Task: estimate the transition-state theory on rev-vdW-DF2//r2SCAN+rVV10 (no better than guessing on published processes) result for the initial uptake of tricarbonyl(trimethylenemethane)ruthenium after the inhibitor (dimethylamino)trimethylsilane (100 Pa; a layer with a one-molecule gap in each cell wherever it stays) on pristine Mo(110) compared to a-SiO2 with a surface OH density of 4.1 per nm² (10 Pa precursor partial pressure) (remark: this method missed its lab check on sticking probabilities; first steps on ideal surfaces, not a film's selectivity; one patch of a glass that a learned potential made; the limits are for a further step that takes 1 s or no time; the reference surface relaxed to a lower form; the slab has a lower form; this approach missed its lab check on selectivity; uptake on Mo(110) may be too high; uptake on SiO2 is rough).
Answer: lower bound on log10 of the ratio of uptake rates, Mo(110) to SiO2, at 250 °C 16.8 and upper limit of log10(R_Mo(110)/R_SiO2) for uptake at 250 °C 19.3